## orthorhombic RbGdHgS₃ (Cmcm, no. 63)
r2SCAN+rVV10 results
Hg 5d-band center vs. VBM (occupied states): -6.51 eV
per-atom electron population of the occupied S(3p) states: 4.9
S 3p-band center vs. VBM (occupied states): -1.62 eV

## monoclinic NaCeBrCl₄ (C2/m, no. 12)
r2SCAN+rVV10 results
Cl 3p-band center vs. VBM (occupied states): -1.30 eV

## monoclinic Pb₄TeBr₆ (Cm, no. 8)
r2SCAN+rVV10 results
Te 5p-band center vs. VBM (occupied states): -0.90 eV
per-atom electron population of the occupied Br(4p) states: 5.4
Br 4p-band center vs. VBM (occupied states): -2.43 eV

## trigonal CsSrUCl₆ (P3̄1c, no. 163)
r2SCAN+U results
Cl 3p-band center vs. VBM (occupied states): -4.02 eV

## trigonal Rb₃Sb₂Br₉ (P3̄m1, no. 164)
r2SCAN+rVV10 results
Br 4p-band center vs. VBM (occupied states): -2.51 eV

## monoclinic Rb₂SrSnBr₆ (P2₁/c, no. 14)
r2SCAN+rVV10 results
Br 4p-band center vs. VBM (occupied states): -1.92 eV

## triclinic Ga₂Br₂Cl (P1̄, no. 2)
r2SCAN+rVV10 results
Cl 3p-band center vs. VBM (occupied states): -3.91 eV

## rhombohedral RbNpSe₂ (R3̄m, no. 166)
r2SCAN+rVV10 results
Se 4p-band center vs. VBM (occupied states): -2.90 eV

## orthorhombic CuAs₄S₃Cl (Pbcm, no. 57)
r2SCAN+rVV10 results
S 3p-band center vs. VBM (occupied states): -3.77 eV
per-atom electron population of the occupied Cl(3p) states: 5.6
Cl 3p-band center vs. VBM (occupied states): -3.23 eV

## orthorhombic KLiThSe₃ (Cmcm, no. 63)
r2SCAN+rVV10 results
Se 4p-band center vs. VBM (occupied states): -1.18 eV

## monoclinic InSbSe (Cm, no. 8)
r2SCAN+rVV10 results
Sb 5p-band center vs. VBM (occupied states): -1.94 eV
per-atom electron population of the occupied Se(4p) states: 4.5
Se 4p-band center vs. VBM (occupied states): -2.66 eV

## monoclinic CsTl₂CrCl₆ (P2₁/c, no. 14)
r2SCAN+U+rVV10 results
Cr 3d-band center vs. VBM (occupied states): -2.46 eV
per-atom electron population of the occupied Cl(3p) states: 5.5
Cl 3p-band center vs. VBM (occupied states): -2.17 eV

## orthorhombic KTl₄Cl₅ (Immm, no. 71)
r2SCAN+rVV10 results
Cl 3p-band center vs. VBM (occupied states): -2.15 eV

## monoclinic LuBr₂Cl (C2/m, no. 12)
r2SCAN+rVV10 results
Cl 3p-band center vs. VBM (occupied states): -2.12 eV

## tetragonal AgGa₅Te₈ (P4̄2m, no. 111)
r2SCAN+rVV10 results
Te 5s-band center vs. VBM (occupied states): -11.41 eV
per-atom electron population of the occupied Te(5p) states: 4.3
Te 5p-band center vs. VBM (occupied states): -2.94 eV

## monoclinic Li₂ZnSnS₄ (Pc, no. 7)
r2SCAN meta-GGA results
S 3p-band center vs. VBM (occupied states): -1.72 eV